Computed values

formula  space group  method  remark  bulk modulus [GPa]
ZrAg2Cs2S3Se  P1  MACE-MPA-0 (machine-learned potential)  -  22
TaZr3CN3  Pmm2  PET-OMat-S (machine-learned potential)  -  252
ordered In0.6Ga0.2Al0.2P  Cm  DFT (PBEsol)  -  74
Zn3Rh2Ni  P4/mmm  DFT (PBEsol)  -  190
FeZnSe2  P-4m2  rVV10  not the ground state  26
Cd2Au3  I4/mmm  DFT (PBEsol)  doubtful: it relaxed to a cell whose proportions differ from the given one's by over 8%  127
TaZrSi  I4/mmm  SG4  -  166
ordered Cs0.5Rb0.5BrF  I4mm  hybrid DFT (HSE06)  -  17
Pb2ScLiO6  R3  DFT (PBEsol)  -  104
MnMo3  Cmmm  PET-OMat-S (machine-learned potential)  -  199
Sc2CH2  P-3m1  DFT (LDA)  -  139
Cu2MgBa  R3m  hybrid DFT (HSE06)  -  32